Calculated properties

ordered Hf₀.₅Ti₀.₂₅Zr₀.₂₅S₂ (#10) by PBE+rVV10L => harmonic mean of the directional hole effective masses 0.553 m_0
Br3 Cl1 Ti1 (#5) by DFT (LDA) => harmonic mean of the directional hole effective masses 0.847 m_0
Ba4 Pb3 S8 Sn1 (#1) by DFT (r2SCAN) => harmonic mean of the directional hole effective masses 0.737 m_0, mixing energy relative to BaSnS₂ and BaPbS₂ in the P21/c structure 3.725 meV per atom
Br6 Ge1 Mg1 (#146), freestanding sheet, 2 ML by PBEsol+D3(BJ) (remark: doubtful) => harmonic mean of the directional hole effective masses 0.979 m_0
La8 O8 S1 Se2 Te1 (#12) by DFT (PBEsol) => harmonic mean of the directional hole effective masses 0.813 m_0, mixing energy relative to La₄O₄SSe and La₄O₄TeSe in the P2/m structure 10.61 meV per atom
ordered ZnSn₀.₅Ge₀.₅O₃ (#146) by DFT (PBEsol) => harmonic mean of the directional hole effective masses 2.374 m_0, Voigt–Reuss–Hill shear modulus 46.68 GPa, isotropic Young's modulus in the Voigt–Reuss–Hill (VRH) scheme 127.5 GPa, maximum zone-centre phonon frequency ω_max of the modelled cell 620.9 cm-1, Poisson's ratio (Hill) 0.365, polycrystalline longitudinal sound velocity 5.880 km s⁻¹
ordered CaZr₀.₅Ti₀.₅O₃ (#225) by mBJ => harmonic mean of the directional hole effective masses 1.512 m_0
ordered Sn₀.₇₅Si₀.₂₅O₂ (#5) by DFT (PBEsol) => harmonic mean of the directional hole effective masses 2.254 m_0
O7 Sc2 Si1 Ti1 (#8) by PW91 (remark: doubtful) => harmonic mean of the directional hole effective masses 4.707 m_0
In4Se3S (C2/m), sheet, 2 layers by PBE+D3(BJ) => harmonic mean of the directional hole effective masses 2.721 m_0
Pb6 S3 Se2 Te1 (#12) by DFT (PBEsol) (remark: doubtful: the gap is so narrow that the bands may be inverted) => harmonic mean of the directional hole effective masses 0.099 m_0
Ga2Al2P3Cl3 (C2) by DFT (PBEsol) => harmonic mean of the directional hole effective masses 0.545 m_0, Voigt–Reuss–Hill shear modulus 29.77 GPa, isotropic Young's modulus in the Voigt–Reuss–Hill (VRH) scheme 77.03 GPa, Poisson's ratio (Hill) 0.294, polycrystalline longitudinal sound velocity 5.576 km s⁻¹
Ag1 Au1 Cl3 Cs2 I3 (#42) by DFT (PBEsol) (remark: doubtful) => harmonic mean of the directional hole effective masses 1.145 m_0
GeBi2Te4 (R-3m), sheet, 2 layers by rVV10 => harmonic mean of the directional hole effective masses 0.322 m_0
ordered LiTa₀.₅Nb₀.₅O₃ (#148) by DFT (PBE) => harmonic mean of the directional hole effective masses 1.843 m_0, maximum zone-centre phonon frequency ω_max of the modelled cell 867.3 cm-1
BaPbZrSnO6 (Pmm2) by DFT (r2SCAN) => harmonic mean of the directional hole effective masses 0.706 m_0
ordered Sn₀.₂₅Si₀.₂₅Ge₀.₅O₂ (#47) by DFT (PBE) => harmonic mean of the directional hole effective masses 1.636 m_0, mixing energy relative to SnSi₃O₈ and SnGe₃O₈ in the Pmmm structure 35.57 meV per atom
manganese disulfide (MnS₂) (#2) by DFT (LDA) (remark: doubtful: the gap is so narrow that the bands may be inverted) => harmonic mean of the directional hole effective masses 1.168 m_0
brucite MgH2O2 (P-3m1), sheet, 2 layers by PBEsol+D3 => harmonic mean of the directional hole effective masses 0.987 m_0
ordered Sn₀.₅Si₀.₅O₂ (#109) by DFT (PBE) => harmonic mean of the directional hole effective masses 1.449 m_0
ordered BeTe₀.₂₅Se₀.₇₅ (#215) by DFT (PBEsol) => harmonic mean of the directional hole effective masses 0.325 m_0, maximum zone-centre phonon frequency ω_max of the modelled cell 615.1 cm-1, mixing energy relative to BeTe and BeSe in the F4̄3m structure 30.34 meV per atom
Cd2Hg2Mg3ZnSe8 (Cm) by DFT (LDA) => harmonic mean of the directional hole effective masses 0.204 m_0
In2SeS (P3m1) by vdW-DF-C09 => harmonic mean of the directional hole effective masses 0.151 m_0
Lu4SO5 (C2) by DFT (PBEsol) (remark: doubtful) => harmonic mean of the directional hole effective masses 1.413 m_0
As1 Hg3 I1 S1 Se3 (#186) by r2SCAN+D3(BJ) (remark: doubtful) => harmonic mean of the directional hole effective masses 1.268 m_0
ordered W₀.₅Mo₀.₅Se₂ (#12), freestanding sheet, 2 ML by r2SCAN+rVV10 => harmonic mean of the directional hole effective masses 1.341 m_0
O8 Pb1 Si1 Zr2 (#119) by mBJ (remark: doubtful) => harmonic mean of the directional hole effective masses 1.691 m_0
Ag1 Br2 Cl3 Li2 Na2 (#44) by DFT (PBEsol) (remark: doubtful) => harmonic mean of the directional hole effective masses 1.737 m_0
Ge4SSe3 (Pm) by DFT (PBEsol) => harmonic mean of the directional hole effective masses 0.624 m_0
ordered Mg₀.₅Cd₀.₅Se₀.₇₅S₀.₂₅ (#8) by DFT (PBEsol) => harmonic mean of the directional hole effective masses 0.421 m_0, Voigt–Reuss–Hill shear modulus 15.09 GPa, isotropic Young's modulus in the Voigt–Reuss–Hill (VRH) scheme 41.26 GPa, maximum zone-centre phonon frequency ω_max of the modelled cell 320.0 cm-1, mixing energy relative to MgCdS₂ and MgCdSe₂ in the P3m1 structure 10.30 meV per atom, Poisson's ratio (Hill) 0.367
B2 K3 Nb2 O12 Ta1 (#38) by DFT (r2SCAN) (remark: doubtful) => harmonic mean of the directional hole effective masses 3.056 m_0
C4 Cu1 Ir1 Rb4 (#164) by DFT (PBEsol) => harmonic mean of the directional hole effective masses 0.600 m_0